Simulation summary

crystal	case	method	remark	result
Sb substituting for Si at the Σ9 (221)[1-10] symmetric tilt grain boundary in fluorite CoSi2	one solute per 1.27 nm² of boundary area	RPBE	not checked against measurements	solute-induced change in the work of separation per solute atom in the Rice-Wang model, lowest-energy site on either fracture surface (negative = embrittling) -1.58 eV
gas-phase reaction Al(CH3CH(CH2)CH3)2(acac) → AlH(CH3CH(CH2)CH3)(acac) + CH3C(CH2)CH3	acac: acetylacetonate	ωB97M-V//PBE0-D3(BJ)	this method missed its lab check	reaction enthalpy at 298 K 107.4 kJ/mol
hydroxyl-covered monoclinic HfO₂(1̄11) with OH densities of 2.3 nm⁻² (terminal) and 2.3 nm⁻² (bridging)	N atom (in C4H12NSi; bonded to 2 C and Si, and to Hf of the surface) of the adsorbed product of the step O-H* + SiMe2(NMe2)2 → O-SiMe2(NMe2)* + HNMe2, 0.76 nm⁻² coverage	PBEsol ΔSCF on r2SCAN+rVV10 geometries	not checked against measurements; the product may have lower forms	ΔEb(N 1s) vs. N bound to 2 C and one Si in gaseous (CH3)2Si[N(CH3)2]2 0.29 eV
clean (100)-oriented TiN surface	WF6 adsorbed, A = 1.16 nm², P = 10 Pa	transition-state theory on r2SCAN+rVV10	not checked against measurements	log10 θeq of the intact molecule at 250 °C, neglecting reactions 0.0